Simulation summary

gas-phase reaction HfCp2Cl2 + B(OH)(OSiH3)2 → Hf(OB(OSiH3)2)Cp2Cl + HCl, second reactant: a molecular model of boron's hydroxyl; surface modeled: silica; ωB97X-D3(BJ); H–Cl internuclear separation for the new bond in the second-listed product 1.28 angstrom; Mayer bond order of the new H-Cl bond in the second product 0.99
a free-standing (010) film of 6 cation layers cut from polar orthorhombic (Pca21) ZrO2, polar axis c, with 4 H2O taken up on each face per 27 Å² cell; HSE06 on r²SCAN+rVV10 geometries (remark: not checked against measurements; some molecules are loosely bound and turn easily; sensitive to the arrangement of H; the k-mesh can miss a band edge); electron affinity χ referenced to the bulk CBM on the side with the higher vacuum level 3.07 eV; electron affinity from the bulk CBM at the surface with the lower vacuum level 1.53 eV
In-Ga-Zn oxide (amorphous, 1:3:2 metal atomic ratio), Zn atom (neighbours O at 1.91, 1.94, 1.96 and 2.32 Å; nearest metal Ga at 2.82 Å; 2.35 Å from the defect) at interstitial H (charge +1; as a hydroxyl; nearest metals Zn at 2.4 Å, Zn at 2.5 Å, Ga at 2.6 Å, Zn at 2.7 Å and In at 2.7 Å); LAK ΔSCF on r²SCAN geometries (remark: not checked against measurements; a learned potential made the glass; without the cell's charged background, about 0.2 eV higher per unit of positive charge); ΔE_B(Zn 2p) with respect to the pristine-film Zn average 0.66 eV
TiCl3 + NSi2H6 dissociation channel of the isolated TiCl3(NSi2H6) molecule; B2GP-PLYP-D3(BJ)//ωB97X-D3(BJ) (remark: not checked against measurements); bond strength (BDE, 0 K) 4.12 eV
In in place of one Ir atom in the top plane of the Ir(111) surface; r²SCAN+rVV10 on rescaled rev-vdW-DF2 geometries (remark: the same calculation in rev-vdW-DF2 missed its lab check on pure metals); E_form(In_Ir) with respect to InH3(g) − 3/2 H2(g) and solid Ir -3.57 eV; ΔE_seg (this site minus the equivalent site at 4.4 Å depth) -2.13 eV
β-Si3N4(0001) terminated with 6.0 NH2/nm² and 6.0 NH/nm², etch step (*N)2SiF2 + H2O(g) → (*N)SiF2(OH) + *NH (H2O breaking the Si-N back bond; once the site has reacted with 1 HF; the site also has a dative bond to *NH2), 1.50 nm² surface cell; r²SCAN+rVV10; Bader charge on the reacting N atom in the transition state -2.24 e; Bader charge on the reacting Si atom in the transition state 3.28 e; Bader charge on the reacting O atom in the transition state -1.37 e; Bader charge on the reacting H atom in the transition state 0.57 e
amorphous InGaZnO4 (cooled at 270 K/ps), Zn atom (neighbours O at 1.90, 1.97 and 2.10 Å; H at 1.62 Å; nearest metal Zn at 2.83 Å; 1.62 Å from the defect) at an O vacancy holding two H (charge 0; as two H on metals; the missing O was bonded to 3 Zn; nearest metals Zn at 1.6 Å, Zn at 2.1 Å, Zn at 2.3 Å, Zn at 3.1 Å and In at 3.7 Å); r²SCAN ΔSCF (remark: not checked against measurements; a learned potential made the glass); ΔE_B(Zn 2p) with respect to the pristine-film Zn average 0.10 eV
methylated amorphous SiO2 as a model for SiOCH, with 2.8 Si–CH3 nm⁻² and 1.4 OH nm⁻², reaction O-H* + Al(iBu)3 → O-Al(iBu)2* + isobutane (Al(iBu)3 = triisobutylaluminium), 1.45 nm² supercell; r²SCAN+rVV10 (remark: one patch of a glass that a learned potential made; the slab may have a lower form); Bader charge on the reacting O atom in the transition state -1.57 e; Bader charge on the reacting H atom in the transition state 0.54 e; Bader charge on the reacting Al atom in the transition state 2.40 e; Bader charge on the reacting C atom in the transition state -0.66 e
SiMe3(NHSiMe3) adsorbed on hydroxylated rutile SnO2(110), with 4.7 terminal OH and 4.7 bridging OH per nm², molecularly adsorbed at 0.78 per nm²; RPBE-D3//r²SCAN+rVV10 (remark: not checked against measurements; depends on the slab's thickness); binding energy to the surface (negative if bound) -0.77 eV
CH3CCH/Ru(10-15) adsorption system; rev-vdW-DF2 (remark: this method missed its lab check on binding energies); harmonic Gibbs free energy of adsorption at 10 Pa and 200 °C -2.02 eV; harmonic Gibbs free energy of adsorption at 10 Pa and 300 °C -1.76 eV; harmonic Gibbs free energy of adsorption at 10 Pa and 400 °C -1.50 eV
Si (Fd-3m), ordered alloy with Sn on 1 of 16 Si sites, neutral Si15Sn cell of symmetry F-43m, in tension along [111], other stresses relaxed; RPBE (remark: not checked against measurements; earlier instabilities weren't tested); tensile σ_ideal (first true-stress peak) 16.2 GPa; engineering strain corresponding to the ideal tensile strength 17.5 %; solute-induced relative change in the host's ideal strength in tension -11.9 %
isolated neutral He–Al diatomic system, lowest state found, φ defined by V(r) = (Z_1Z_2e²/4πε_0r)φ(r); scalar-relativistic r²SCAN (remark: not checked against measurements); interatomic screening function at 1.2 Å separation 0.0144; interatomic screening function at 1.3 Å separation 0.0108; interatomic screening function at 1.4 Å separation 0.00841; interatomic screening function at 1.5 Å separation 0.00669; interatomic screening function at 1.6 Å separation 0.00543; interatomic screening function at 1.8 Å separation 0.00370
amorphous SiO2 with one OH group to six Si (modelled as Si36O75H6), reaction Si-OH + H2O → Si-OH + H2O of one molecule with one Si-OH bond, at one 1.6 Å bond picked as typical, with the attacked Si bonded to 4 O, and the leaving O to 1 H and 1 Si at an angle of 126° to the bond; r²SCAN on r²SCAN+rVV10 geometries (remark: the same calculation in r2SCAN+rVV10 missed its lab check on reaction energies; the glass is a bond-switching model; an exchange, so it measures only a rearrangement of the glass); E_products − E_reactants (free molecule and empty glass as reactants, byproduct removed to the gas phase) 0.00 eV
the reaction WO2Cl2(g) + 5 SiH4(g) → WSi2(s) + SiCl2(g) + 2 SiO(g) + 10 H2(g); ωB97M(2) with measured sublimation enthalpies and rev-vdW-DF2's formation energy of the solid (remark: the same calculation in ωB97M-V missed its lab check); change in enthalpy on reaction, ΔH, at 298 K 1.87 eV
gaseous SiMe2(iBu), name: isobutyldimethylsilicon; B2GP-PLYP-D3(BJ)//ωB97X-D3(BJ); adiabatic electron affinity EA_ad 0.87 eV
layered hexagonal (held flat) GaN with Zn on 4.17% of the cation sites and Hf on 4.17% of the cation sites, stress-free, one quasi-random Ga44Zn2Hf2N48 cell; r²SCAN+rVV10; cell volume normalized per cation site 22.49 Å^3; axial ratio 1.417
bare Rh(111), intact adsorbed acetylacetone (enol), coverage 1.01 per nm²; r²SCAN on r²SCAN+rVV10 geometries; Φ_(surface+adsorbate) 4.34 eV
gaseous Sc(N(CH3)2)3, 10 Pa in N2 diluent (100 Pa); unimolecular rate theory on ωB97M(2)//PBE0-D3(BJ) (remark: the same calculation in ωB97M-V missed its lab check on main-group rates; the vapour is mostly oligomers, which may decompose faster; faster routes may be missing); lg(k_upper / s⁻¹) at 100 °C, one-step unimolecular decomposition via monomers, sum over channels -19.7; lg(k_upper / s⁻¹) at 200 °C, one-step unimolecular decomposition via monomers, sum over channels -10.0; lg(k_upper / s⁻¹) at 300 °C, one-step unimolecular decomposition via monomers, sum over channels -3.7; lg(k_upper / s⁻¹) at 400 °C, one-step unimolecular decomposition via monomers, sum over channels 0.7; temperature at which an upper bound on the total one-step unimolecular decomposition rate by way of monomers reaches 0.01 s⁻¹ 335 °C
In-Ga-Zn oxide (amorphous, 1:4:1 metal atomic ratio), Ga atom (bonded to 4 O; 3.53 Å from the defect) at an O vacancy holding one H (charge +1; as H on metal; the missing O was bonded to 1 In and 2 Ga; nearest metals Ga at 1.9 Å, In at 2.5 Å, Ga at 2.9 Å, Ga at 2.9 Å and Ga at 3.3 Å); LAK on r²SCAN geometries (remark: such values missed their lab check; a learned potential made the glass); nuclear quadrupole coupling constant C_Q of ⁷¹Ga 21.2 MHz
the gas-phase reaction Zr(NMe2)3(OCH2CF3) → Zr(NMe2)3 + OCH2CF3; a collision-limit estimate on ωB97M-V//PBE0-D3(BJ) (remark: not checked against measurements); maximum possible log10 k∞ at 200 °C, k∞ in s⁻¹ -36.0; maximum possible log10 k∞ at 300 °C, k∞ in s⁻¹ -26.2; maximum possible log10 k∞ at 400 °C, k∞ in s⁻¹ -19.3
F-transfer step from adsorbed SiFCH3 to the Mo(110) surface, SiFCH3* → SiCH3* + F*; rev-vdW-DF2; length of the breaking Si-F bond in the transition state 2.17 angstrom; absolute value of the transition-state imaginary frequency, frozen slab 184 cm-1; transition-state net Bader charge of the adsorbate -0.57 e; ZPE correction to the forward barrier -0.01 eV
Si:Bi (Fd-3m, [Bi] = 9.2×10²⁰ cm⁻³, 1.85% of Si sites), neutral dopants arranged periodically, fixed undoped r2SCAN cell, without spin-orbit interaction; LAK on r²SCAN geometries (remark: not checked against measurements); Fermi level relative to the conduction band minimum of the undoped host at the same electron concentration with a jellium background 0.255 eV
gas-phase oxidative addition Pt(CH3)2(cod) + NH3 → PtH(CH3)2(NH2)(cod), cod: 1,5-cyclooctadiene; r²SCAN-D4//ωB97X-D3(BJ) (remark: the same calculation in ωB97M-V missed its lab check on transition metals' reaction enthalpies; the path may end in a higher isomer of the product); Δ_rH(298 K) 117.3 kJ/mol
hydrolytic cleavage of the Si–N bond of Si(OH)2-NH in the cyclic silicon nitride cluster Si(OH)2NH(SiH2NH)2 by aqueous acid (H3O⁺), 3 extra explicit H2O, [etchant] = 1 M, associative pathway; ωB97M-V/SMD//B3LYP-D4 (remark: this method missed its lab check; the change with temperature is unreliable; ωB97M-V's Si-N barriers are far below those from measured etch rates); overall free-energy barrier ΔG‡ (80 °C, largest climb from the reactants or any earlier minimum) 58.0 kJ/mol; log10(k_Eyring/s⁻¹) per bond at 80 °C with 1 mol/L etchant 4.3; overall free-energy barrier ΔG‡ (160 °C, largest climb from the reactants or any earlier minimum) 77.2 kJ/mol; log10(k_Eyring/s⁻¹) per bond at 160 °C with 1 mol/L etchant 3.7
Al2Ca (Fd-3m), antisite disorder, long-range order parameter 0.76, where 1 is ordered and 0 random, atoms at rest, averaged over directions; r²SCAN + Kubo-Greenwood on PBEsol geometries (remark: not checked against measurements); residual resistivity ρ_0 89.0 μΩ cm
the second transition state in the aqueous cleavage of the Sc-O bond of Sc(OH)2(H2O)-OSc(OH)2(H2O) (a cluster model of Sc2O3) by HF, 3 further explicit waters, etchant at 1 mol/L, a path on which the metal first binds the new group; at this point: 2 H transfers; ωB97M-V/SMD//B3LYP-D4; Sc(central)–O(leaving) Wiberg index 0.22; net atomic charge of the scandium centre from intrinsic atomic orbitals 1.38 e; leaving-oxygen IAO charge -0.76 e
isolated neutral Ti–Ga diatomic system, lowest electronic state found, relative to the separated-atom limit; scalar-relativistic PBE0 (remark: not checked against measurements); interatomic potential energy U(r) at r = 0.6 Å 631.0 eV; interatomic potential energy U(r) at r = 0.7 Å 368.3 eV; interatomic potential energy U(r) at r = 0.8 Å 229.7 eV; interatomic potential energy U(r) at r = 0.9 Å 147.8 eV; interatomic potential energy U(r) at r = 1 Å 95.47 eV; interatomic potential energy U(r) at r = 1.1 Å 61.85 eV
HfO2:Y,Nb (3.12 and 3.12 cat%, respectively) in the monoclinic P21/c phase, cell and ions relaxed to zero stress, single Hf30YNbO64 SQS cell; HSE06 on r²SCAN+rVV10 geometries (remark: not checked against measurements); computed band-gap energy (counting any defect levels) 4.53 eV
reaction chain-C6* → CCCC* + C2* on Al-terminated γ-TiAl(110), chain-C6: a chain of bare carbon atoms; rev-vdW-DF2 (remark: this method missed its lab check); activation energy from the adsorbed reactant 1.02 eV
In-Ga-Zn oxide (amorphous, 2:1:1 metal atomic ratio), O atom (bonded to 4 In; 3.89 Å from the defect) at an O vacancy holding one H (charge +1; as H on metal; the missing O was bonded to 3 In and 1 Ga; nearest metals In at 2.0 Å, Ga at 2.0 Å, In at 2.7 Å, In at 3.3 Å and Ga at 3.6 Å); r2SCAN (remark: such values missed their lab check; a learned potential made the glass); C_Q(¹⁷O) 1.66 MHz; quadrupole asymmetry parameter η 0.14
polar Pca2₁ phase of Hf0.5Zr0.5O2 with 6.25 cat.% Al and 3.12 cat.% W, cell and ions relaxed to zero stress, single Zr15Hf14Al2WO64 SQS cell; HSE06 (remark: not checked against measurements); lattice constant a 5.299 angstrom; lattice parameter b 5.011 angstrom; c lattice parameter 5.059 angstrom
NS → N + S (gas phase); r²SCAN-D4//ωB97X-D3(BJ) (remark: not checked against measurements); bond strength (BDE, 0 K) 4.82 eV